Computed values

Calculations on TiSc2N2 in No. 71 with phonons alone in r2SCAN, at 300 K yield an electron λ_mfp (300 K, r2SCAN, any SOC correction applied) of 4.5 nm and a phonon-limited electrical resistivity at 300 K (r2SCAN, including any spin-orbit correction) of 29.90 μΩ-cm. With phonons alone in r2SCAN, at 300 K, we obtain for Al2Ni in No. 139 an electron λ_mfp (300 K, r2SCAN, any SOC correction applied) of 14.6 nm and a phonon contribution to the electrical resistivity at 300 K of 7.38 μΩ-cm. With the Boltzmann equation for a metal (on r2SCAN's electron-phonon coupling, with PBEsol's spin-orbit correction), we obtain for MgNi2Sn2 in Pmmn an electron λ_mfp (300 K, r2SCAN, any SOC correction applied) of 13.4 nm, a phonon contribution to the electrical resistivity at 300 K of 11.83 μΩ-cm, a 300 K resistivity of 8-nm-wide square nanowires from r2SCAN, corrected for spin-orbit interaction where applicable of 21.0 μΩ-cm, a Drude relaxation time at 300 K (r2SCAN, with any spin-orbit correction) of 15.8 fs, a ratio of worst-direction to best-direction resistivity in r2SCAN, after any SOC correction of 2.17 and a r2SCAN electron-phonon resistivity at 300 K in the lowest-resistivity direction, including any SOC correction of 9.56 μΩ-cm. Calculations on Sc5SbSe5 in C2/m with the Boltzmann equation for a metal (on r2SCAN's electron-phonon coupling, with PBEsol's spin-orbit correction) yield an electron λ_mfp (300 K, r2SCAN, any SOC correction applied) of 6.8 nm, a phonon contribution to the electrical resistivity at 300 K of 35.82 μΩ-cm, a 300 K resistivity of 8-nm-wide square nanowires from r2SCAN, corrected for spin-orbit interaction where applicable of 46.6 μΩ-cm, a Drude relaxation time at 300 K (r2SCAN, with any spin-orbit correction) of 12.5 fs, a ratio of worst-direction to best-direction resistivity in r2SCAN, after any SOC correction of 1.38 and a r2SCAN electron-phonon resistivity at 300 K in the lowest-resistivity direction, including any SOC correction of 31.96 μΩ-cm. With the Boltzmann equation for a metal (on r2SCAN's electron-phonon coupling, with PBEsol's spin-orbit correction), we obtain for InHfCu2 in No. 225 an electron λ_mfp (300 K, r2SCAN, any SOC correction applied) of 9.8 nm, a phonon-limited electrical resistivity at 300 K (r2SCAN, including any spin-orbit correction) of 13.01 μΩ-cm, a 300 K resistivity of 8-nm-wide square nanowires from r2SCAN, corrected for spin-orbit interaction where applicable of 23.6 μΩ-cm, a Drude relaxation time at 300 K (r2SCAN, with any spin-orbit correction) of 12.1 fs, a ratio of worst-direction to best-direction resistivity in r2SCAN, after any SOC correction of 1.00 and a r2SCAN electron-phonon resistivity at 300 K in the lowest-resistivity direction, including any SOC correction of 13.01 μΩ-cm. Calculations on Sn3NiZr5 in No. 193 with the Boltzmann equation for a metal (on r2SCAN's electron-phonon coupling, with PBEsol's spin-orbit correction) yield an electron λ_mfp (300 K, r2SCAN, any SOC correction applied) of 1.3 nm, a phonon contribution to the electrical resistivity at 300 K of 156.76 μΩ-cm, a 300 K resistivity of 8-nm-wide square nanowires from r2SCAN, corrected for spin-orbit interaction where applicable of 79.8 μΩ-cm, a Drude relaxation time at 300 K (r2SCAN, with any spin-orbit correction) of 3.8 fs, a ratio of worst-direction to best-direction resistivity in r2SCAN, after any SOC correction of 4.62 and a r2SCAN electron-phonon resistivity at 300 K in the lowest-resistivity direction, including any SOC correction of 74.88 μΩ-cm. Calculations on A15 AuZr3 with the Boltzmann equation for a metal (on r2SCAN's electron-phonon coupling, with PBEsol's spin-orbit correction) yield an electron λ_mfp (300 K, r2SCAN, any SOC correction applied) of 3.4 nm, a phonon contribution to the electrical resistivity at 300 K of 51.62 μΩ-cm, a 300 K resistivity of 8-nm-wide square nanowires from r2SCAN, corrected for spin-orbit interaction where applicable of 64.9 μΩ-cm, a Drude relaxation time at 300 K (r2SCAN, with any spin-orbit correction) of 7.5 fs, a ratio of worst-direction to best-direction resistivity in r2SCAN, after any SOC correction of 1.00 and a r2SCAN electron-phonon resistivity at 300 K in the lowest-resistivity direction, including any SOC correction of 51.62 μΩ-cm. Calculations on LaB2C2 in No. 127 with phonons alone in r2SCAN, at 300 K yield an electron λ_mfp (300 K, r2SCAN, any SOC correction applied) of 12.8 nm and a phonon contribution to the electrical resistivity at 300 K of 14.41 μΩ-cm. With the Boltzmann equation for a metal (on r2SCAN's electron-phonon coupling, with PBEsol's spin-orbit correction), we obtain for Al6PtTh in No. 123 an electron λ_mfp (300 K, r2SCAN, any SOC correction applied) of 11.0 nm, a phonon contribution to the electrical resistivity at 300 K of 25.41 μΩ-cm, a 300 K resistivity of 8-nm-wide square nanowires from r2SCAN, corrected for spin-orbit interaction where applicable of 49.5 μΩ-cm, a Drude relaxation time at 300 K (r2SCAN, with any spin-orbit correction) of 16.3 fs, a ratio of worst-direction to best-direction resistivity in r2SCAN, after any SOC correction of 1.37 and a r2SCAN electron-phonon resistivity at 300 K in the lowest-resistivity direction, including any SOC correction of 23.12 μΩ-cm. Calculations on Ta4GaC2 in Cmcm with the Boltzmann equation for a metal (on r2SCAN's electron-phonon coupling, with PBEsol's spin-orbit correction) yield an electron λ_mfp (300 K, r2SCAN, any SOC correction applied) of 4.9 nm, a phonon contribution to the electrical resistivity at 300 K of 51.09 μΩ-cm, a 300 K resistivity of 8-nm-wide square nanowires from r2SCAN, corrected for spin-orbit interaction where applicable of 50.9 μΩ-cm, a Drude relaxation time at 300 K (r2SCAN, with any spin-orbit correction) of 10.4 fs, a ratio of worst-direction to best-direction resistivity in r2SCAN, after any SOC correction of 2.41 and a r2SCAN electron-phonon resistivity at 300 K in the lowest-resistivity direction, including any SOC correction of 34.66 μΩ-cm. Calculations on AlDyGe in No. 63 with phonons alone in r2SCAN, at 300 K yield an electron λ_mfp (300 K, r2SCAN, any SOC correction applied) of 12.3 nm and a phonon-limited electrical resistivity at 300 K (r2SCAN, including any spin-orbit correction) of 18.78 μΩ-cm. With phonons alone in r2SCAN, at 300 K, we obtain for Al4NiSr in No. 51 an electron λ_mfp (300 K, r2SCAN, any SOC correction applied) of 13.7 nm and a phonon-limited electrical resistivity at 300 K (r2SCAN, including any spin-orbit correction) of 25.40 μΩ-cm. With the Boltzmann equation for a metal (on r2SCAN's electron-phonon coupling, with PBEsol's spin-orbit correction), we obtain for TaSc4N5 in No. 71 an electron λ_mfp (300 K, r2SCAN, any SOC correction applied) of 5.1 nm, a phonon contribution to the electrical resistivity at 300 K of 48.06 μΩ-cm, a 300 K resistivity of 8-nm-wide square nanowires from r2SCAN, corrected for spin-orbit interaction where applicable of 37.7 μΩ-cm, a Drude relaxation time at 300 K (r2SCAN, with any spin-orbit correction) of 5.1 fs, a ratio of worst-direction to best-direction resistivity in r2SCAN, after any SOC correction of 3.72 and a r2SCAN electron-phonon resistivity at 300 K in the lowest-resistivity direction, including any SOC correction of 30.86 μΩ-cm. When Nb3B4 (Immm) is measured, the resistivity is 33.5 μΩ cm (300 K). With phonons alone in r2SCAN, at 300 K, we obtain for Nb3B4 in Immm an electron λ_mfp (300 K, r2SCAN, any SOC correction applied) of 11.4 nm and a phonon contribution to the electrical resistivity at 300 K of 9.78 μΩ-cm. With phonons alone in r2SCAN, at 300 K, we obtain for Sr2Ga3Al in P-6m2 an electron λ_mfp (300 K, r2SCAN, any SOC correction applied) of 7.9 nm and a phonon-limited electrical resistivity at 300 K (r2SCAN, including any spin-orbit correction) of 30.11 μΩ-cm. Calculations on Hf2NiN2 in No. 139 with the Boltzmann equation for a metal (on r2SCAN's electron-phonon coupling, with PBEsol's spin-orbit correction) yield an electron λ_mfp (300 K, r2SCAN, any SOC correction applied) of 9.2 nm, a phonon contribution to the electrical resistivity at 300 K of 15.62 μΩ-cm, a 300 K resistivity of 8-nm-wide square nanowires from r2SCAN, corrected for spin-orbit interaction where applicable of 25.9 μΩ-cm, a Drude relaxation time at 300 K (r2SCAN, with any spin-orbit correction) of 12.9 fs, a ratio of worst-direction to best-direction resistivity in r2SCAN, after any SOC correction of 1.41 and a r2SCAN electron-phonon resistivity at 300 K in the lowest-resistivity direction, including any SOC correction of 14.11 μΩ-cm. With the Boltzmann equation for a metal (on r2SCAN's electron-phonon coupling, with PBEsol's spin-orbit correction), we obtain for SnPd2Ba in No. 59 an electron λ_mfp (300 K, r2SCAN, any SOC correction applied) of 7.7 nm, a phonon contribution to the electrical resistivity at 300 K of 34.46 μΩ-cm, a 300 K resistivity of 8-nm-wide square nanowires from r2SCAN, corrected for spin-orbit interaction where applicable of 30.7 μΩ-cm, a Drude relaxation time at 300 K (r2SCAN, with any spin-orbit correction) of 9.1 fs, a ratio of worst-direction to best-direction resistivity in r2SCAN, after any SOC correction of 42.15 and a r2SCAN electron-phonon resistivity at 300 K in the lowest-resistivity direction, including any SOC correction of 21.43 μΩ-cm. Calculations on HgMg in No. 221 with the Boltzmann equation for a metal (on r2SCAN's electron-phonon coupling, with PBEsol's spin-orbit correction) yield an electron λ_mfp (300 K, r2SCAN, any SOC correction applied) of 9.5 nm, a phonon contribution to the electrical resistivity at 300 K of 9.86 μΩ-cm, a 300 K resistivity of 8-nm-wide square nanowires from r2SCAN, corrected for spin-orbit interaction where applicable of 17.3 μΩ-cm, a Drude relaxation time at 300 K (r2SCAN, with any spin-orbit correction) of 6.2 fs, a ratio of worst-direction to best-direction resistivity in r2SCAN, after any SOC correction of 1.00 and a r2SCAN electron-phonon resistivity at 300 K in the lowest-resistivity direction, including any SOC correction of 9.86 μΩ-cm. With phonons alone in r2SCAN, at 300 K, we obtain for AgCaSi2 in No. 63 an electron λ_mfp (300 K, r2SCAN, any SOC correction applied) of 14.4 nm and a phonon-limited electrical resistivity at 300 K (r2SCAN, including any spin-orbit correction) of 16.31 μΩ-cm. With phonons alone in r2SCAN, at 300 K, we obtain for ScNi2Ge in P63/mmc an electron λ_mfp (300 K, r2SCAN, any SOC correction applied) of 8.3 nm and a phonon contribution to the electrical resistivity at 300 K of 15.19 μΩ-cm. With phonons alone in r2SCAN, at 300 K, we obtain for TiN an electron λ_mfp (300 K, r2SCAN, any SOC correction applied) of 3.8 nm and a phonon-limited electrical resistivity at 300 K (r2SCAN, including any spin-orbit correction) of 16.48 μΩ-cm. Calculations on SrNi2P4 in Fddd with phonons alone in r2SCAN, at 300 K yield an electron λ_mfp (300 K, r2SCAN, any SOC correction applied) of 6.6 nm and a phonon contribution to the electrical resistivity at 300 K of 42.04 μΩ-cm. With the Boltzmann equation for a metal (on r2SCAN's electron-phonon coupling, with PBEsol's spin-orbit correction), we obtain for TaGeSi in P3212 an electron λ_mfp (300 K, r2SCAN, any SOC correction applied) of 5.5 nm, a phonon-limited electrical resistivity at 300 K (r2SCAN, including any spin-orbit correction) of 46.29 μΩ-cm, a 300 K resistivity of 8-nm-wide square nanowires from r2SCAN, corrected for spin-orbit interaction where applicable of 49.8 μΩ-cm, a Drude relaxation time at 300 K (r2SCAN, with any spin-orbit correction) of 8.1 fs, a ratio of the largest to the smallest principal resistivity of 1.42 and a ρ_el-ph (T = 300 K, lowest-resistivity direction) of 37.22 μΩ-cm. With the Boltzmann equation for a metal (on r2SCAN's electron-phonon coupling, with PBEsol's spin-orbit correction), we obtain for NiHf6Te2 in No. 189 an electron λ_mfp (300 K, r2SCAN, any SOC correction applied) of 5.3 nm, a phonon-limited electrical resistivity at 300 K (r2SCAN, including any spin-orbit correction) of 42.87 μΩ-cm, a 300 K resistivity of 8-nm-wide square nanowires from r2SCAN, corrected for spin-orbit interaction where applicable of 18.3 μΩ-cm, a Drude relaxation time at 300 K (r2SCAN, with any spin-orbit correction) of 13.1 fs, a ratio of the largest to the smallest principal resistivity of 23.08 and a ρ_el-ph (T = 300 K, lowest-resistivity direction) of 15.53 μΩ-cm. With phonons alone in r2SCAN, at 300 K, we obtain for Pd3Sc2Y in No. 123 an electron λ_mfp (300 K, r2SCAN, any SOC correction applied) of 7.0 nm and a phonon contribution to the electrical resistivity at 300 K of 13.44 μΩ-cm. With phonons alone in r2SCAN, at 300 K, we obtain for rock-salt YS an electron λ_mfp (300 K, r2SCAN, any SOC correction applied) of 4.3 nm and a phonon-limited electrical resistivity at 300 K (r2SCAN, including any spin-orbit correction) of 23.49 μΩ-cm. With phonons alone in r2SCAN, at 300 K, we obtain for NaCl-type YAs an electron λ_mfp (300 K, r2SCAN, any SOC correction applied) of 30.5 nm and a phonon-limited electrical resistivity at 300 K (r2SCAN, including any spin-orbit correction) of 35.57 μΩ-cm. With the Boltzmann equation for a metal (on r2SCAN's electron-phonon coupling, with PBEsol's spin-orbit correction), we obtain for Au7K3 in No. 65 an electron λ_mfp (300 K, r2SCAN, any SOC correction applied) of 10.7 nm, a phonon-limited electrical resistivity at 300 K (r2SCAN, including any spin-orbit correction) of 34.08 μΩ-cm, a 300 K resistivity of 8-nm-wide square nanowires from r2SCAN, corrected for spin-orbit interaction where applicable of 34.7 μΩ-cm, a Drude relaxation time at 300 K (r2SCAN, with any spin-orbit correction) of 12.9 fs, a ratio of the largest to the smallest principal resistivity of 3.82 and a ρ_el-ph (T = 300 K, lowest-resistivity direction) of 18.97 μΩ-cm. Calculations on Sc5PS4 in Immm with phonons alone in r2SCAN, at 300 K yield an electron λ_mfp (300 K, r2SCAN, any SOC correction applied) of 4.2 nm and a phonon-limited electrical resistivity at 300 K (r2SCAN, including any spin-orbit correction) of 25.82 μΩ-cm. With the Boltzmann equation for a metal (on r2SCAN's electron-phonon coupling, with PBEsol's spin-orbit correction), we obtain for HfTi2C3 in Immm an electron λ_mfp (300 K, r2SCAN, any SOC correction applied) of 20.0 nm, a phonon contribution to the electrical resistivity at 300 K of 15.67 μΩ-cm, a 300 K resistivity of 8-nm-wide square nanowires from r2SCAN, corrected for spin-orbit interaction where applicable of 43.0 μΩ-cm, a Drude relaxation time at 300 K (r2SCAN, with any spin-orbit correction) of 24.8 fs, a ratio of worst-direction to best-direction resistivity in r2SCAN, after any SOC correction of 1.07 and a r2SCAN electron-phonon resistivity at 300 K in the lowest-resistivity direction, including any SOC correction of 15.25 μΩ-cm. With the Boltzmann equation for a metal (on r2SCAN's electron-phonon coupling, with PBEsol's spin-orbit correction), we obtain for HgPd3Hf2 in No. 99 an electron λ_mfp (300 K, r2SCAN, any SOC correction applied) of 11.0 nm, a phonon contribution to the electrical resistivity at 300 K of 21.15 μΩ-cm, a 300 K resistivity of 8-nm-wide square nanowires from r2SCAN, corrected for spin-orbit interaction where applicable of 28.1 μΩ-cm, a Drude relaxation time at 300 K (r2SCAN, with any spin-orbit correction) of 18.8 fs, a ratio of worst-direction to best-direction resistivity in r2SCAN, after any SOC correction of 2.69 and a r2SCAN electron-phonon resistivity at 300 K in the lowest-resistivity direction, including any SOC correction of 16.72 μΩ-cm. Calculations on La4GeS3 in No. 139 with phonons alone in r2SCAN, at 300 K yield an electron λ_mfp (300 K, r2SCAN, any SOC correction applied) of 8.8 nm and a phonon-limited electrical resistivity at 300 K (r2SCAN, including any spin-orbit correction) of 24.73 μΩ-cm.